single Cl-for-Zr substitution 4.3 Å under the terminating Si plane of ZrSi₂(021), axes c < a < b, Cl relaxes off the site / RPBE on rescaled rev-vdW-DF2 geometries (remark: the same calculation in rev-vdW-DF2 missed its lab check on pure metals) / ΔE for host + HCl(g) → host with Cl replacing one Zr + ½ H₂(g) + Zr(s): 6.41 eV / impurity segregation energy, E(this site) − E(same site type 4.6 Å deep): 0.65 eV
a-InGaZnO₄ with an OH site density of 6.9 sites/nm², reaction Ru(tmm)(CO)3 → Ru(tmm)(CO)2* + CO (Ru(tmm)(CO)3 = tricarbonyl(trimethylenemethane)ruthenium), surface cell area 1.16 nm², p = 10 Pa / transition-state theory on rev-vdW-DF2//r2SCAN+rVV10 (remark: this method missed its lab check on sticking probabilities; one patch of a glass that a learned potential made; the slab has a lower form; with estimated vibrations) / log₁₀ of the net reaction rate per surface site (s⁻¹) at 150 °C, side reactions ignored: -12.3 / log₁₀ of the net reaction rate per surface site (s⁻¹) at 250 °C, side reactions ignored: -10.0 / log₁₀ of the net reaction rate per surface site (s⁻¹) at 350 °C, side reactions ignored: -8.5 / log₁₀ of the net reaction rate per surface site (s⁻¹) at 450 °C, side reactions ignored: -7.4
AlH(CH₃)₂(ads) → Al(CH₃)₂(ads) + H(ads) on Al-terminated RuAl(100) / RPBE//rev-vdW-DF2 / activation barrier relative to the adsorbed reactant: 1.00 eV / energy of the activated complex relative to the reactant in the gas phase: -0.28 eV
gas-phase dissociative electron attachment e⁻ + AsH2Et → AsHEt⁻ + H / r2SCAN-D4//ωB97X-D3(BJ) (remark: not checked against measurements) / thermochemical onset at 0 K: 2.09 eV
the gas-phase ion-pair formation e⁻ + PF2Br → PFBr⁺ + F⁻ + e⁻ / PBE0-D3(BJ)//ωB97X-D3(BJ) (remark: not checked against measurements) / thermochemical onset at 0 K: 10.56 eV
Nb-doped SnO₂ (P42/mnm, 4.17% of Sn sites substituted, 1.1×10²¹ cm⁻³), neutral dopants in a periodic supercell, undoped r2SCAN lattice parameters, without SOC / HSE06 on r2SCAN geometries (remark: not checked against measurements) / mean energy of the minority-spin Nb d level in the conduction band (above the valence band edge): 6.03 eV / bottom of the minority-spin Nb d level in the conduction band (above the valence band edge): 5.73 eV / top of the minority-spin Nb d level in the conduction band (above the valence band edge): 6.55 eV / occupancy of the minority-spin Nb d resonance in the conduction band: 0.0 % / share on Nb of the minority-spin Nb d level in the conduction band: 60 %
P42/nmc tetragonal ZrO₂, Co on 3.12% of cation sites, compensating O vacancies on 1.56% of O sites, fully relaxed, single Zr₃₁CoO₆₃ SQS / DFT (r2SCAN) (remark: the same calculation in r2SCAN+rVV10 missed its lab check) / total energy relative to the ferroelectric orthorhombic phase (Pca21): 20.1 meV per formula unit
hydroxylated (1̄11) surface of monoclinic ZrO₂, with 4.5 bridging OH groups per nm², reaction MoCl5 → MoCl4* + Cl* at a full inhibitor layer of acetic acid (bound by AcOH + OH* → C2H3O2* + H2O; 4.5 per nm²), less one molecule per cell,, 1.33 nm² periodic slab model / rev-vdW-DF2//r2SCAN+rVV10 (remark: not checked against measurements) / E(adsorbed products) − E(separated reactants): -0.51 eV
gas-phase reaction Ti(NMe2)4 → Ti(NMe2)3 + NMe2 / a collision-limit estimate on r2SCAN-D4//PBE0-D3(BJ) (remark: not checked against measurements) / upper-bound log10 k(p→∞) at 200 °C, with k in s⁻¹: -15.9 / upper-bound log10 k(p→∞) at 300 °C, with k in s⁻¹: -9.7 / upper-bound log10 k(p→∞) at 400 °C, with k in s⁻¹: -5.3
amorphous HfO2 with 6.7 OH per nm², reaction [C2H5S]* + HfCl4 → Cl* + [C2H5S]HfCl3 at a full inhibitor layer of ethanethiol (bound by EtSH + OH* → C2H5S* + H2O; 3.3 per nm²), less one molecule per cell,, 1.19 nm² cell / optB88-vdW//r2SCAN+rVV10 (remark: not checked against measurements; one patch of a glass that a learned potential made) / reaction energy from the separated reactants to the separated products: 0.17 eV
short-circuited SrRuO₃/PbTiO₃/SrRuO₃ (001) capacitor with a tetragonal P4mm film and RuO₂-terminated electrodes, 17 cation planes thick, ending in PbO, cubic perovskite SrRuO3 strained to fit the film, abrupt single-domain model, with Ba in place of all the outermost cations at its top interface, polarized toward the top interface / LDA on r2SCAN+rVV10 geometries (remark: not checked against measurements; carriers spilled into the film in r2SCAN+rVV10, so barriers and fields reflect a pinned band edge, not the interface) / out-of-plane electric field E_film (negative if opposed to the polarization P): -3.5 MV/cm
beta-silicon nitride, Pᵢ, in the lowest-energy configuration along its migration path / DD-r2SCAN (remark: a rival form or path lies close; not checked against measurements) / lowest eigenvalue of the elastic dipole tensor in charge state +1, with the Fermi level at the VBM (positive for lattice expansion): 2.8 eV / middle of the three eigenvalues of the elastic dipole P, charge state q = +1, Fermi level pinned at the VBM, P > 0 for expansion: 4.6 eV / largest eigenvalue of the defect force-dipole tensor at charge +1, with the Fermi level at the valence band edge (positive when the defect expands the lattice): 15.7 eV
Ag (FCC) Sigma 13 (431) STGB with tilt axis [1̄11] / DFT (r2SCAN) (remark: not checked against measurements) / separation work with plain, relaxed crystal surfaces as the final state: 1.63 J/m2 / bulk W_sep on the GB planes: 2.17 J/m2
dissociative electron capture by gaseous SbH₂F to give SbHF + H⁻ / PBE0-D3(BJ)//ωB97X-D3(BJ) (remark: not checked against measurements) / thermochemical onset at 0 K: 2.07 eV
gaseous WCpH⁻, doublet, anion of: (cyclopentadienyl)hydridotungsten / ωB97X-D3(BJ) / shortest centre–ligand W–C bond distance: 2.157 Å / longest W(center)–C(ligand) distance: 2.319 Å / W(center)–H(ligand) distance: 1.828 Å / Cg–W–H angle (Cg = Cp ring centroid): 176 degrees
the gas-phase dissociative electron attachment e⁻ + ClF5 → ClF4 + F⁻ / CCSD(T)//ωB97X-D3(BJ) (remark: not checked against measurements) / thermochemical onset at 0 K: -1.58 eV